Computed values

YZrTi2P2 [I4mm], in the ScZrTi2P2 lattice by HSE12s → theoretical energy band gap 0.00 eV
RuIr5 [Cmmm] by r2SCAN → theoretical energy band gap 0.00 eV
KNaS2O5 [P21/m] by HISS → theoretical energy band gap 5.54 eV
Hf2TiSe4S2 [C2/m] by HSE06+D3(BJ) → theoretical energy band gap 0.84 eV
2H-tin disulfide [P-3m1], applied [0001]–[11-20] shear of +0.75% by r2SCAN+D3(BJ) → theoretical energy band gap 1.75 eV; vs observed: unstrained SnS2 (berndtite, P-3m1): band gap 2.1 eV
K2Pt [Fm-3m] by r2SCAN → theoretical energy band gap 1.54 eV
BiTlF6 [R-3], ε_biax = -1.2% in the (10-10) plane by HSE06 → theoretical energy band gap 3.67 eV
In5P2As2Sb [Cm], uniaxial [100] strain of +1.6%, laterally clamped by HISS+SOC → theoretical energy band gap 0.66 eV
LuFe2Si2 [I4/mmm] by LDA (VWN) → theoretical energy band gap 0.00 eV
LaCu2BiO2S2 [P4mm] by HSE06 → theoretical energy band gap 1.44 eV
L-Mg2NF, external pressure of 10 GPa by r2SCAN → theoretical energy band gap 3.27 eV
YO2 [C2/m], in the LaO2 lattice by CAM-B3LYP → theoretical energy band gap 8.27 eV
rutile tin dioxide, applied [100]–[001] shear of +3% by vdW-DF-C09 → theoretical energy band gap 0.24 eV; vs observed: SnO2 (P42/mnm): band gap 3.7 eV (n-type)
GaB2As3 [P3m1] by HISS → theoretical energy band gap 1.07 eV
Sc2SnSb [R-3m] by r2SCAN → theoretical energy band gap 0.00 eV
MgCuIn [I4mm] by r2SCAN+rVV10 → theoretical energy band gap 0.00 eV
Sn3S4Se2 [P3m1] by evGW0@PBEsol → theoretical energy band gap 1.63 eV
MgBi2O4 [C2/m] by LC-ωPBE → theoretical energy band gap 7.92 eV
Ti6IrBi [Pm-3], ε_biax = +0.5% in the (001) plane by HSE06 → theoretical energy band gap 0.00 eV
NbWO4 [Pm] by HISS → theoretical energy band gap 0.00 eV
KNbO3 [Amm2], -1.2% biaxial strain in the (001) plane by HSE06 → theoretical energy band gap 3.46 eV
MgZnSn2P3Sb [P1] by HSE06 → theoretical energy band gap 1.23 eV
InGa4AlP6 [P3m1] by B3LYP → theoretical energy band gap 2.25 eV
cesium niobate [R3m] by LDA → theoretical energy band gap 2.69 eV